First-principles data

1. ThK4O4 (space group C2/m), (010)-oriented surface, 5.6 Å thick film: HSE mean distance to the closest neighbouring atom 2.361 angstrom, film thickness measured between the outermost atomic centers 4.225 angstrom, minimum nearest-neighbour distance 2.088 angstrom
2. AgY4 (space group I4/mmm), (101)-oriented surface, 10.4 Å thick film: r²SCAN mean distance to the closest neighbouring atom 3.181 angstrom, film thickness measured between the outermost atomic centers 9.483 angstrom, minimum nearest-neighbour distance 2.991 angstrom
3. Pd2AgSn (space group Fm-3m), (110) surface, 4.5 Å film: r²SCAN mean distance to the closest neighbouring atom 2.739 angstrom, film thickness measured between the outermost atomic centers 2.884 angstrom, minimum nearest-neighbour distance 2.725 angstrom
4. Sn6CuAu2Ni3 (space group P-31m), (10-10)-oriented surface, 18.3 Å thick film: r²SCAN mean distance to the closest neighbouring atom 2.587 angstrom, film thickness measured between the outermost atomic centers 16.29 angstrom, minimum nearest-neighbour distance 2.533 angstrom
5. Mo2Ta5, (001)-oriented slab, ~14 Å thick ({310} of the parent cubic lattice), outermost Ta replaced by Nb: GGA-PBEsol mean distance to the closest neighbouring atom 2.689 angstrom, z_max − z_min of the atomic positions 12.98 angstrom, nearest-neighbor distance between a substituted site and the rest of the film 2.561 angstrom
6. Al3Ga2PdMg3 (space group P-62m), (10-10)-oriented surface, 5.9 Å thick film: r²SCAN mean distance to the closest neighbouring atom 2.621 angstrom, film thickness measured between the outermost atomic centers 4.463 angstrom, minimum nearest-neighbour distance 2.565 angstrom
7. AuAgCa2As2, (11-20)-oriented slab, approx. thickness 9 Å, Li instead of the outermost Ag: GGA-PBEsol mean distance to the closest neighbouring atom 2.629 angstrom, z_max − z_min of the atomic positions 7.185 angstrom, nearest-neighbor distance between a substituted site and the rest of the film 2.444 angstrom
8. YS, (001)-oriented slab, approx. thickness 11 Å, Mn instead of the outermost Y: GGA-PBEsol mean distance to the closest neighbouring atom 2.508 angstrom, z_max − z_min of the atomic positions 8.223 angstrom, nearest-neighbor distance between a substituted site and the rest of the film 2.404 angstrom
9. Ag3RuSc4 (space group P4/mmm), (110)-oriented surface, 11.5 Å thick film: r²SCAN mean distance to the closest neighbouring atom 2.805 angstrom, film thickness measured between the outermost atomic centers 9.514 angstrom, minimum nearest-neighbour distance 2.599 angstrom
10. MnY6As2 (space group P-62m), (10-10)-oriented surface, 20.2 Å thick film: r²SCAN mean distance to the closest neighbouring atom 2.994 angstrom, film thickness measured between the outermost atomic centers 18.95 angstrom, minimum nearest-neighbour distance 2.897 angstrom
11. Fe (space group P6/mmm), (11-20) surface, 7.6 Å film: GGA-PBEsol (remark: doubtful) mean distance to the closest neighbouring atom 2.279 angstrom, film thickness measured between the outermost atomic centers 5.904 angstrom, minimum nearest-neighbour distance 2.204 angstrom
12. Mo3TaTi (space group Fmm2), (010)-oriented surface, 9.1 Å thick film: r²SCAN mean distance to the closest neighbouring atom 2.699 angstrom, film thickness measured between the outermost atomic centers 6.943 angstrom, minimum nearest-neighbour distance 2.674 angstrom